DFT results

r2SCAN+rVV10 with HSE06 band edges run on P63/mmc InSe(0001) on Fdd2 Ag2O3(110) finished: band offset VBM(film) − VBM(substrate) = 0.86 eV, band offset CBM(film) − CBM(substrate) = 0.28 eV
r2SCAN+rVV10 with HSE06 band edges run on InGaP2(100) [zincblende (110)]/Cu2GeSe3(010) finished: band offset VBM(film) − VBM(substrate) = -0.59 eV, band offset CBM(film) − CBM(substrate) = 0.71 eV
r2SCAN+rVV10 with HSE06 band edges run on ferroelectric orthorhombic HfO2(100)/triclinic HfZrO4(001) [baddeleyite (001)] finished: band offset VBM(film) − VBM(substrate) = -0.12 eV, band offset CBM(film) − CBM(substrate) = 0.55 eV
r2SCAN+rVV10 with HSE06 band edges run on C2/c CaAl4O7(100) on P42/mnm GeO2(101) finished: band offset VBM(film) − VBM(substrate) = 0.27 eV, band offset CBM(film) − CBM(substrate) = 2.40 eV
r2SCAN+rVV10 with HSE06 band edges run on P42/mnm SnO2(101) on R-3 CaPdF6(11-20) finished: band offset VBM(film) − VBM(substrate) = 1.98 eV, band offset CBM(film) − CBM(substrate) = 0.40 eV
r2SCAN+rVV10 with HSE06 band edges run on SiC2N4(111)/AlF3(0001) finished: band offset VBM(film) − VBM(substrate) = 5.91 eV, band offset CBM(film) − CBM(substrate) = 0.72 eV
r2SCAN+rVV10 with HSE06 band edges run on CaPtO3(011)/PtO2(110) finished: band offset VBM(film) − VBM(substrate) = 0.02 eV, band offset CBM(film) − CBM(substrate) = 1.02 eV
r2SCAN+rVV10 with HSE06 band edges run on KPrO2(0001)/hexagonal MoTe2(0001) (remark: 4f levels left out) finished: band offset VBM(film) − VBM(substrate) = 0.29 eV, band offset CBM(film) − CBM(substrate) = 4.11 eV